DFT results

RhGa6 (space group C2/c) | r2SCAN | interband imaginary permittivity ε″ at 3 eV: 21 | interband imaginary permittivity ε″ at 5 eV: 7.9
Mg4Pt3Au (space group P4/mmm) | r2SCAN | hyperbolic bandwidth: 0.00 eV | interband ε_2 averaged over 800–2500 nm: 37
PdCuSi (space group P4/nmm) | r2SCAN | ħω_p: 6.04 eV | √⟨v_F²⟩: 7.40 ×10⁵ m/s | ρλ: 10.9 ×10⁻¹⁶ Ω m² | smallest principal plasma frequency: 5.86 eV | ħω_p (max): 6.37 eV | ρ × λ (best axis): 10.4 ×10⁻¹⁶ Ω m²
RbAgHfTe3 (space group P21/m) | r²SCAN+rVV10 | 44 component of the elastic stiffness tensor in Voigt notation: 21.9 GPa | 55 component of the elastic stiffness tensor in Voigt notation: 14.7 GPa | 66 component of the elastic stiffness tensor in Voigt notation: 21.6 GPa | 15 component of the elastic stiffness tensor in Voigt notation: 1.1 GPa | 25 component of the elastic stiffness tensor in Voigt notation: -0.1 GPa | 35 component of the elastic stiffness tensor in Voigt notation: 12.4 GPa
La2Cu (space group I4/mmm) | r2SCAN | ħω_p: 4.02 eV | √⟨v_F²⟩: 4.26 ×10⁵ m/s | ρλ: 14.3 ×10⁻¹⁶ Ω m² | smallest principal plasma frequency: 3.21 eV | ħω_p (max): 4.37 eV | ρ × λ (best axis): 11.7 ×10⁻¹⁶ Ω m²
Pt3Ge (space group I4/mcm) | r2SCAN | interband imaginary permittivity ε″ at 0.5 eV: 51 | interband imaginary permittivity ε″ at 0.75 eV: 39 | interband imaginary permittivity ε″ at 1 eV: 30 | interband imaginary permittivity ε″ at 1.25 eV: 30 | interband imaginary permittivity ε″ at 1.5 eV: 37 | interband imaginary permittivity ε″ at 2 eV: 31
moctezumite (PbUTe2O8) | r²SCAN+rVV10 | number of electrons in occupied 6s states per Pb atom: 1.9 | lead 6s band centre (filled states only, valence band top at zero): -4.97 eV | number of electrons in occupied 6p states per Pb atom: 0.9 | lead 6p band centre (filled states only, valence band top at zero): -2.99 eV | number of electrons in occupied 6d states per U atom: 1.7 | uranium 6d band centre (filled states only, valence band top at zero): -3.65 eV
Ba2Ir3Al9 (space group C2/c) | r2SCAN | ħω_p: 2.73 eV | √⟨v_F²⟩: 3.97 ×10⁵ m/s | ρλ: 28.4 ×10⁻¹⁶ Ω m² | smallest principal plasma frequency: 1.39 eV | ħω_p (max): 3.21 eV | ρ × λ (best axis): 20.9 ×10⁻¹⁶ Ω m²